Simulation summary

Q: What does SOGGA11 give for ZrHf3S2Se6 (P3m1, No. 156) (remark: doubtful: it includes the strain energy of another functional's geometry)?
A: The formation enthalpy is -1.44 eV atom⁻¹.

Task: estimate the DFT-PBEsol result for ErMoN2 (R-3m) (remark: not the ground state).
Answer: cell volume per atom 11.3 Å^3/atom

Task: estimate the GAM result for VGe2 (P6222, No. 180).
Answer: DOS near E_F (about ±0.2 eV) 0.671 states/eV per atom

Task: estimate the DFT-PBEsol result for Al5Cu2Ta (I4/mmm, No. 139).
Answer: DOS near E_F (about ±0.2 eV) 0.380 states/eV per atom, VRH shear modulus G 55.63 GPa, isotropic Young's modulus in the Voigt–Reuss–Hill (VRH) scheme 145.9 GPa, single-crystal elastic constant C11 205.6 GPa, single-crystal elastic constant C12 78.28 GPa and single-crystal elastic constant C13 117.7 GPa

Task: estimate the MVS result for NiPtFe4 (Cmmm, No. 65) (+1.6% (001) biaxial strain, out-of-plane dimension fixed).
Answer: DOS near E_F (about ±0.2 eV) 0.879 states/eV per atom, spin polarization ratio near the Fermi energy -69.41 % and maximum spin magnetic moment on a single atom 2.987 μ_B

Task: estimate the PET-OMat-S (machine-learned potential) result for ZnCoRhTa (F-43m, No. 216) (remark: doubtful: the cell is unstable against strain in DFT).
Answer: speed of sound (longitudinal, polycrystalline) 4.698 km s⁻¹, transverse acoustic velocity v_T in polycrystalline form 2.067 km s⁻¹ and Debye temperature from elastic constants 287.6 K

Task: estimate the r2SCAN+rVV10 result for In2Al2B3N7 (Imm2).
Answer: calculated bandgap 1.96 eV

Q: What does DFT-HSE06 give for NbSc2NaO6 (R3, No. 146)?
A: The formation enthalpy is -3.17 eV atom⁻¹.

Q: What does DFT-r2SCAN give for AgCo3Ru (R3m, No. 160) (pressure: 8 GPa)?
A: The change in cell volume is -3.971 %.

Task: estimate the DFT-r2SCAN result for Zn3Cu2Ni3 (Immm, No. 71) (under biaxial strain of +1.5% in the (001) plane).
Answer: cell volume per atom 11.9 Å^3/atom

Task: estimate the DFT-r2SCAN result for NbCuO3 (P21/c, No. 14).
Answer: formation enthalpy -2.16 eV atom⁻¹

Task: estimate the DFT-HSE06 result for Sn2Co4Fe3 (P-3m1, No. 164).
Answer: DOS near E_F (about ±0.2 eV) 0.202 states/eV per atom, spin polarization ratio near the Fermi energy -12.12 % and maximum spin magnetic moment on a single atom 3.414 μ_B

Task: estimate the rMGGAC result for RbBrCl2 (R-3m, No. 166) (under biaxial strain of -2% in the (0001) plane) (remark: doubtful).
Answer: hole conductivity effective mass (directional harmonic mean) 2.462 m0

Q: What does DFT-PBEsol give for Au8W (I4/mmm, No. 139)?
A: The density is 19.22 g/cm³, the average distance from each atom to its closest neighbor is 2.802 Å, the lattice parameter a is 8.962 Å, the lattice constant c is 3.785 Å and the ⟨d⟩ from the W site to its 12 NNs is 2.844 Å.

Q: What does DFT-PBEsol give for AuNi2Pd4Co (P4mm, No. 99)?
A: The magnetic moment per atom is 0.59 μB/atom.

Q: What does SevenNet-0 (machine-learned potential) give for Pb2ZnSe2Te (I-4m2)?
A: The formation enthalpy is -0.45 eV atom⁻¹.